When LuVIr2Sb2 (space group #122) (temperature: 300) is calculated with r2SCAN, the c-axis phonon thermal conductivity κph at T = 300 K (Boltzmann transport equation, r²SCAN meta-GGA) is 5.80 W/(m K).